{"formula": "GaSn2Sb", "sg": "I-42d", "case": "(110) surface, 9.0 Å film", "xc": "DFT (r2SCAN)", "avg. NN distance r_NN [angstrom]": 2.704, "film thickness measured between the outermost atomic centers [angstrom]": 7.717, "minimum interatomic distance [angstrom]": 2.620}
{"formula": "Cd4HgZnS6", "sg": "P3m1, trigonal", "xc": "DFT (r2SCAN)", "unit cell dimension a [angstrom]": 4.100, "c-axis lattice parameter [angstrom]": 20.20}
{"formula": "Sr2NiCuP2", "sg": "P-6m2, hexagonal", "case": "neutral P self-interstitial, 24-atom cell", "xc": "DFT (PBEsol)", "D(E) averaged from about 0.4 eV below to about 0.4 eV above E_F [states/eV per atom]": 0.314}
{"formula": "GeSi5", "sg": "Pmn2_1, orthorhombic", "case": "(010) facet, 11.6 Å film, hydrogen-capped", "xc": "hybrid DFT (HSE06)", "calculated E_g (direct) [eV]": 1.535, "surface energy referenced to the bulk and molecular H2 [J m⁻²]": 0.196}
{"formula": "InGaPAs", "sg": "Pmm2, orthorhombic", "case": "(010) facet, 10.2 Å film", "xc": "HISS", "calculated E_g (direct) [eV]": 1.781}
{"formula": "Ni3Sn2Sb2", "sg": "Cm", "case": "(010) surface, 4.0 Å film", "xc": "DFT (PBEsol)", "D(E) averaged from about 0.2 eV below to about 0.2 eV above E_F [states/eV per atom]": 0.596}
{"formula": "Ga3Al5N7As", "sg": "Cm, monoclinic", "case": "neutral Al vacancy defect (site 5 of 5), 32-atom cell", "xc": "DFT (r2SCAN)", "D(E) averaged from about 0.4 eV below to about 0.4 eV above E_F [states/eV per atom]": 0.215}
{"formula": "Mg2Sn2GeO8", "sg": "C2/m, monoclinic", "case": "Ga on the Sn site, 1 in 4", "xc": "OFR2", "remark": "doubtful: it includes the strain energy of another functional's geometry", "substitution energy E_sub [eV]": 1.1}
{"formula": "HgZn4STe4", "sg": "R3m, rhombohedral", "case": "(11-20) facet, 6.4 Å film", "xc": "DFT-LDA", "remark": "doubtful: it includes the strain energy of another functional's geometry", "surface energy [J m⁻²]": 0.4}
{"formula": "Ir2Ni", "sg": "Immm", "case": "(110) surface, 13.0 Å film", "xc": "LDA (VWN)", "remark": "doubtful: it includes the strain energy of another functional's geometry", "surface energy [J m⁻²]": 2.7}
{"formula": "Ta5Co", "sg": "Cmmm, orthorhombic", "case": "(010) facet, 19.9 Å film", "xc": "DFT (r2SCAN)", "D(E) averaged from about 0.2 eV below to about 0.2 eV above E_F [states/eV per atom]": 0.923}
{"formula": "NiBiSe", "case": "(001)-oriented film, about 9 Å thick, with Sb for the outermost Bi", "xc": "DFT (r2SCAN)", "work function [eV]": 4.6}
{"formula": "La3In2Ga2", "sg": "C2/m, monoclinic", "case": "(010) facet, 4.1 Å film", "xc": "DFT (PBEsol)", "D(E) averaged from about 0.2 eV below to about 0.2 eV above E_F [states/eV per atom]": 1.179}
{"formula": "CsRbSn2O3", "sg": "R-3m, rhombohedral", "case": "neutral Sn vacancy defect, 28-atom cell, from the pure elements", "xc": "BEEF-vdW", "remark": "doubtful: it includes the strain energy of another functional's geometry", "E_form [eV]": 4.2}
{"formula": "rock-salt ScSe", "sg": "Fm-3m, cubic", "case": "Pt on the Sc site, 1 in 16", "xc": "SOGGA11", "D(E) averaged from about 0.4 eV below to about 0.4 eV above E_F [states/eV per atom]": 0.585}
{"formula": "TiNiCu2", "sg": "P2_1/m, monoclinic", "case": "(010) facet, 3.8 Å film", "xc": "hybrid DFT (HSE06)", "work function [eV]": 4.2}
{"formula": "Y4Ag3Zn", "sg": "P4/mmm", "xc": "r²SCAN+D3(BJ)", "remark": "doubtful: it includes the strain energy of another functional's geometry", "formation energy [eV atom⁻¹]": -0.4}
{"formula": "Y2RuIr3Si4", "sg": "C222", "case": "Sb substituting for Si (site 2 of 3), 1 in 12", "xc": "vdW-DF-cx", "D(E) averaged from about 0.4 eV below to about 0.4 eV above E_F [states/eV per atom]": 0.467}
{"formula": "La2PtSe", "sg": "R-3m, rhombohedral", "xc": "DFT (PBEsol)", "minimum optical phonon frequency ω_min at the Γ point (imaginary modes negative) [cm^-1]": 75.10}
{"formula": "ScAl2Si", "sg": "I-4m2, tetragonal", "case": "(100) facet, 3.9 Å film", "xc": "r²SCAN+D3(BJ)", "surface energy [J m⁻²]": 1.5}
{"formula": "Ni8In2P", "sg": "P4/mmm", "case": "As substituting for P, 1 in 4", "xc": "SG4", "D(E) averaged from about 0.4 eV below to about 0.4 eV above E_F [states/eV per atom]": 0.880}
{"formula": "ordered Sn0.3Si0.7", "sg": "Imm2, orthorhombic", "case": "neutral Sn vacancy defect (site 2 of 3), 30-atom cell", "xc": "rev-vdW-DF2", "D(E) averaged from about 0.4 eV below to about 0.4 eV above E_F [states/eV per atom]": 0.145}
{"formula": "Nb2NiAl3", "sg": "P63/mmc", "case": "(10-10) surface, 13.3 Å film", "xc": "SOGGA", "D(E) averaged from about 0.2 eV below to about 0.2 eV above E_F [states/eV per atom]": 0.578}
{"formula": "Zr3CuAl3Si2", "sg": "P31m", "case": "In substituting for Al, 1 in 9", "xc": "DFT (PBEsol)", "substitution energy E_sub [eV]": 0.9}
{"formula": "TiMnFe4", "sg": "F-43m, cubic", "case": "Sc on the Ti site, 1 in 4", "xc": "MS-PBEl", "remark": "doubtful: it includes the strain energy of another functional's geometry", "substitution energy E_sub [eV]": 0.6}
{"formula": "BaYB12", "sg": "P4/mmm", "xc": "HSE12s+SOC", "D(E) averaged from about 0.4 eV below to about 0.4 eV above E_F [states/eV per atom]": 0.062}
{"formula": "InAl6P4As3", "sg": "R3m", "case": "neutral As vacancy (site 3 of 3), 42-atom cell", "xc": "N12", "remark": "doubtful: the moment doesn't fit the electron count, so bands are partly filled on this k-mesh", "total magnetic moment per cell [μ_B]": 0.581, "maximum spin magnetic moment on a single atom [μ_B]": 0.029}
{"formula": "HfCr2Al5", "sg": "C2/m", "xc": "r²SCAN+rVV10", "D(E) averaged from about 0.4 eV below to about 0.4 eV above E_F [states/eV per atom]": 0.585}
{"formula": "TlInF3", "sg": "I4/mmm, tetragonal", "case": "(100) facet, 4.3 Å film", "xc": "vdW-DF2", "IP [eV]": 6.6}
{"formula": "AuAgF6", "sg": "P312, trigonal", "case": "neutral Ag self-interstitial, 24-atom cell", "xc": "DFT (r2SCAN)", "maximum displacement of a host atom from its unrelaxed position [angstrom]": 0.163}
{"formula": "Zr2Ti3Si4", "sg": "P21/c", "case": "(010) surface, 13.5 Å film", "xc": "DFT (r2SCAN)", "work function [eV]": 3.2}
{"formula": "Co7Ge3Si", "sg": "P3m1", "case": "Ni substituting for Co (next to 6 Co, 2 Ge and 3 Si), 1 in 21", "xc": "DFT (r2SCAN)", "unit cell dimension a [angstrom]": 3.913, "c-axis lattice parameter [angstrom]": 9.941, "doped-site bond distance d_avg, averaged over the 11 nearest neighbours [angstrom]": 2.481, "volumetric strain based on volume per atom [%]": -0.211}